Q: What does LAK on r2SCAN geometries give for a Zn atom (bonded to 4 O; 3.63 Å from the defect) at an O vacancy holding one H (charge -1; as H on metal; the missing O was bonded to 2 Ga and 1 Zn; nearest metals Ga at 1.4 Å, Ga at 1.6 Å, Zn at 1.7 Å, Zn at 3.2 Å and Zn at 3.3 Å) in amorphous Ga-Zn oxide (Ga:Zn = 1:5) (remark: such values missed their lab check; a learned potential made the glass; it may ionize in a larger cell; metals trap two of the electrons, and in HSE06 such forms are almost never as stable as charge +1)?
A: The zinc-67 quadrupolar coupling C_Q is 24.2 MHz.

Task: estimate the r2SCAN meta-GGA result for a Zn atom (bonded to 4 O; 3.84 Å from the defect) at an O vacancy (charge +2; the missing O was bonded to 1 In, 1 Ga and 2 Zn; nearest metals Zn at 2.2 Å, Zn at 2.4 Å, Ga at 2.5 Å, In at 2.6 Å and Ga at 3.5 Å) in amorphous InGaZnO4 (remark: such values missed their lab check; a learned potential made the glass).
Answer: zinc-67 quadrupolar coupling C_Q -21.0 MHz and EFG asymmetry parameter η 0.72

Task: estimate the r2SCAN meta-GGA result for a Zn atom (bonded to 4 O; to 3 O without the defect; 3.93 Å from the defect) at an O vacancy holding one H (charge +1; as H on metal; the missing O was bonded to 2 Ga and 1 Zn; nearest metals Ga at 1.7 Å, Zn at 3.0 Å, Ga at 3.0 Å, Ga at 3.2 Å and Ga at 3.5 Å) in amorphous Ga-Zn mixed oxide with a molar Ga-to-Zn ratio of 2:1 (remark: such values missed their lab check; a learned potential made the glass; includes a lasting rearrangement of the glass).
Answer: zinc-67 quadrupolar coupling C_Q 40.9 MHz and EFG asymmetry parameter η 0.23

Q: What does LAK on r2SCAN geometries give for a Zn atom (bonded to 4 O; 3.71 Å from the defect) at an O vacancy with one H 4.0 Å away (charge -1; as H on metal; the missing O was bonded to 2 In and 2 Zn; the metals nearest to the vacant site are In at 1.3 Å, In at 1.7 Å, In at 2.8 Å, Zn at 3.8 Å and Ga at 3.8 Å) in amorphous oxide with a metal composition of In:Ga:Zn = 3:1:2 (remark: such values missed their lab check; a learned potential made the glass; metals trap two of the electrons, and in HSE06 such forms are almost never as stable as charge +1)?
A: The zinc-67 quadrupolar coupling C_Q is -29.7 MHz.

Q: What does r2SCAN meta-GGA give for a Zn atom (bonded to 4 O at 1.84 to 2.24 Å) in amorphous In-Ga-Zn oxide (In:Ga:Zn = 1:3:6) (defect-free, quenched sample 8) (remark: such values missed their lab check; a learned potential made the glass)?
A: The zinc-67 quadrupolar coupling C_Q is -37.2 MHz and the EFG asymmetry parameter η is 0.78.

Q: What does LAK on r2SCAN geometries give for a Zn atom (bonded to 3 O; to 4 O without the defect; 1.71 Å from the defect) at an O vacancy (charge 0; the missing O was bonded to 1 Ga and 3 Zn; nearest metals Zn at 1.6 Å, Zn at 1.7 Å, Ga at 1.8 Å, Zn at 2.3 Å and Zn at 3.5 Å) in amorphous Ga-Zn mixed oxide with a molar Ga-to-Zn ratio of 1:2 (remark: such values missed their lab check; a learned potential made the glass)?
A: The zinc-67 quadrupolar coupling C_Q is -19.3 MHz.

Q: What does LAK on r2SCAN geometries give for a Zn atom (neighbours O at 1.92, 1.99 and 2.00 Å; H at 1.58 Å; nearest metal In at 3.02 Å; 1.58 Å from the defect) at an O vacancy with one H 3.7 Å away (charge -1; as H on metal; the missing O was bonded to 1 In, 1 Ga and 2 Zn; the metals nearest to the vacant site are Zn at 1.6 Å, In at 2.0 Å, In at 2.2 Å, Zn at 2.3 Å and Ga at 3.0 Å) in amorphous In-Ga-Zn oxide (In:Ga:Zn = 4:2:3) (remark: such values missed their lab check; a learned potential made the glass; it may ionize in a larger cell; metals trap two of the electrons, and in HSE06 such forms are almost never as stable as charge +1)?
A: The zinc-67 quadrupolar coupling C_Q is -20.3 MHz and the EFG asymmetry parameter η is 0.56.

Task: estimate the HSE06 on r2SCAN geometries result for a Zn atom (bonded to 4 O; 3.51 Å from the defect) at an O vacancy (charge 0; the missing O was bonded to 2 In and 1 Ga; nearest metals In at 1.7 Å, In at 1.9 Å, Ga at 2.6 Å, Ga at 3.1 Å and Ga at 3.4 Å) in amorphous oxide with a metal composition of In:Ga:Zn = 3:2:1 (remark: such values missed their lab check; a learned potential made the glass).
Answer: zinc-67 quadrupolar coupling C_Q 24.6 MHz

Q: What does r2SCAN meta-GGA give for a Zn atom (bonded to 4 O at 1.92 to 2.00 Å) (the higher in coupling of 2 such) in amorphous In-Zn mixed oxide with a molar In-to-Zn ratio of 1:2 (quenched sample no. 3, free of defects) (remark: such values missed their lab check; a learned potential made the glass)?
A: The zinc-67 quadrupolar coupling C_Q is 13.2 MHz and the EFG asymmetry parameter η is 0.84.

Q: What does r2SCAN meta-GGA give for a Zn atom (bonded to 4 O; 3.16 Å from the defect) at an O vacancy holding two H (charge +2; as one H on metal and a hydroxyl; the missing O was bonded to 2 Ga and 1 Zn; nearest metals Ga at 1.7 Å, Zn at 2.1 Å, Ga at 2.9 Å, Ga at 3.1 Å and Zn at 3.3 Å) in amorphous oxide with a metal composition of In:Ga:Zn = 1:2:1 (remark: such values missed their lab check; a learned potential made the glass; includes a lasting rearrangement of the glass)?
A: The zinc-67 quadrupolar coupling C_Q is -28.4 MHz and the EFG asymmetry parameter η is 0.47.

Task: estimate the r2SCAN meta-GGA result for a Zn atom (bonded to 4 O; 3.80 Å from the defect) at an O vacancy (charge +2; the missing O was bonded to 2 In and 1 Zn; nearest metals In at 1.7 Å, In at 2.4 Å, Zn at 2.8 Å, Ga at 3.1 Å and Zn at 3.5 Å) in amorphous In-Ga-Zn oxide (In:Ga:Zn = 2:1:2) (remark: such values missed their lab check; a learned potential made the glass).
Answer: zinc-67 quadrupolar coupling C_Q -17.2 MHz and EFG asymmetry parameter η 0.36

Q: What does HSE06 on r2SCAN geometries give for a Zn atom (bonded to 4 O at 1.94 to 2.04 Å) in amorphous oxide with a metal composition of In:Ga:Zn = 5:1:3 (quenched sample no. 6, free of defects) (remark: such values missed their lab check; a learned potential made the glass)?
A: The zinc-67 quadrupolar coupling C_Q is 18.8 MHz.